{"compound": "GaAl₃Te₂SeS", "system": "sheet", "method": "SevenNet-l3i5 (machine-learned potential)", "formation energy [eV atom⁻¹]": -0.58}
{"compound": "In3Al2GaP2As4", "space_group": "C2", "method": "DFT (PBE)", "formation energy [eV atom⁻¹]": -0.33}
{"compound": "ZnCu₆", "space_group": "R3̄m", "method": "WC", "remark": "doubtful: it includes the strain energy of another functional's geometry", "formation energy [eV atom⁻¹]": -0.02}
{"compound": "Si₅GeN₈", "space_group": "R3̄m", "method": "MACE-MPA-0 (machine-learned potential)", "formation energy [eV atom⁻¹]": -0.82}
{"compound": "PtPd₃Ge₄", "space_group": "Pm", "method": "DFT-LDA", "formation energy [eV atom⁻¹]": -0.53}
{"compound": "Ag₂Na₃Cl₅", "space_group": "Immm", "method": "r2SCAN meta-GGA", "formation energy [eV atom⁻¹]": -1.51}
{"compound": "Ga₃AlP₂As₂", "space_group": "Pm", "method": "MACE-MPA-0 (machine-learned potential)", "formation energy [eV atom⁻¹]": -0.43}
{"compound": "Sn₂KAsBr₂", "space_group": "P6̄m2", "method": "DFT (PBEsol)", "formation energy [eV atom⁻¹]": -0.78}
{"compound": "Cs₂SiAs₂", "space_group": "Ibam", "method": "DFT (PBEsol)", "formation energy [eV atom⁻¹]": -0.49}
{"compound": "MoSSe", "space_group": "P3m1", "method": "PBE+D3(BJ)", "formation energy [eV atom⁻¹]": -0.84}
{"compound": "NiCo₂Si₆", "space_group": "Immm", "method": "SevenNet-0 (machine-learned potential)", "formation energy [eV atom⁻¹]": -0.46}
{"compound": "Sn₃SrBa₂O₉", "space_group": "P3̄m1", "method": "r2SCAN meta-GGA", "remark": "doubtful: it includes the strain energy of another functional's geometry", "formation energy [eV atom⁻¹]": -2.49}
{"compound": "Ga4PAs2Sb", "space_group": "R3m", "method": "PBE+D4", "remark": "doubtful: it includes the strain energy of another functional's geometry", "formation energy [eV atom⁻¹]": -0.25}
{"compound": "GaIn₂AlP₄", "space_group": "P4̄2m", "method": "PBEsol+D3(BJ)", "formation energy [eV atom⁻¹]": -0.28}
{"compound": "LaLuZr2O7", "space_group": "Imma", "method": "PW91", "remark": "doubtful: it includes the strain energy of another functional's geometry", "formation energy [eV atom⁻¹]": -3.56}
{"compound": "rutile hafnium(IV) oxide", "method": "r2SCAN meta-GGA", "formation energy [eV atom⁻¹]": -3.76, "measured": "HfO2 (phase not stated): formation enthalpy = -271.5 kcal/mol, or -3.924 eV/atom (298 K)"}
{"compound": "Au₂As₂P", "space_group": "C2/m", "method": "DFT-LDA", "remark": "doubtful: it includes the strain energy of another functional's geometry", "formation energy [eV atom⁻¹]": 0.06}
{"compound": "CuAuNa₆O₄", "space_group": "Cmmm", "method": "r2SCAN meta-GGA", "formation energy [eV atom⁻¹]": -1.22}
{"compound": "Zn₃MgS₄", "space_group": "Pmn2₁", "method": "PBE+D3(BJ)", "remark": "doubtful: it includes the strain energy of another functional's geometry", "formation energy [eV atom⁻¹]": -1.02}
{"compound": "Mn3Co2IrGe6", "space_group": "Cmmm", "method": "DFT (PBEsol)", "formation energy [eV atom⁻¹]": -0.19}
{"compound": "Hf₂SiGeO₈", "space_group": "Fmm2", "method": "MACE-MPA-0 (machine-learned potential)", "formation energy [eV atom⁻¹]": -2.86}
{"compound": "GaAl₃As₄", "space_group": "P4̄3m", "method": "MACE-MPA-0 (machine-learned potential)", "formation energy [eV atom⁻¹]": -0.46}
{"compound": "Sn₂CuAg₅", "space_group": "P2₁/m", "method": "BLYP", "remark": "doubtful: it includes the strain energy of another functional's geometry", "formation energy [eV atom⁻¹]": 0.21}
{"compound": "GaSc₆Te₂", "space_group": "P6̄2m", "method": "DFT (PBEsol)", "formation energy [eV atom⁻¹]": -0.77}
{"compound": "Cu3Rh", "space_group": "Pm-3m", "method": "DFT (PBE)", "formation energy [eV atom⁻¹]": 0.05}
{"compound": "Zn₃Cd₂MgO₆", "space_group": "C2", "method": "r2SCAN+D3(BJ)-ATM", "remark": "doubtful: it includes the strain energy of another functional's geometry", "formation energy [eV atom⁻¹]": -1.65}
{"compound": "TiGeO4", "space_group": "Cmmm", "method": "r2SCAN meta-GGA", "formation energy [eV atom⁻¹]": -2.60}
{"compound": "In₃Ta₅", "space_group": "Im3̄m", "method": "PET-OMAD-S (machine-learned potential)", "formation energy [eV atom⁻¹]": 0.28}
{"compound": "Cu₄OSe", "space_group": "P4̄3m", "method": "DFT (PBE)", "remark": "doubtful: it includes the strain energy of another functional's geometry", "formation energy [eV atom⁻¹]": -0.16}
{"compound": "MoReCr₂O₁₂", "space_group": "Pm", "method": "DFT (PBEsol)", "remark": "doubtful: it includes the strain energy of another functional's geometry", "formation energy [eV atom⁻¹]": -1.61}
{"compound": "Ni₂GeSi", "space_group": "P2₁/m", "method": "optB86b-vdW", "remark": "doubtful: it includes the strain energy of another functional's geometry", "formation energy [eV atom⁻¹]": -0.41}
{"compound": "Hf2TiC3", "space_group": "Immm", "method": "DFT (PBE)", "remark": "doubtful: it includes the strain energy of another functional's geometry", "formation energy [eV atom⁻¹]": -0.98}